DFT results

We ran transition-state theory on r²SCAN+rVV10 with PBEsol's prefactor on a single Zr adatom on Ru(10-10) (remark: this method missed its lab check on barriers; the slab's magnetism may be an artefact) and found that its per-path rate constant for hopping in the direction with the second-lowest barrier at 25 °C is 2.2e-10 s⁻¹, its per-path rate constant for hopping in the direction with the second-lowest barrier at 100 °C is 4.7e-06 s⁻¹, its per-path rate constant for hopping in the direction with the second-lowest barrier at 250 °C is 0.41 s⁻¹ and its per-path rate constant for hopping in the direction with the second-lowest barrier at 400 °C is 220 s⁻¹.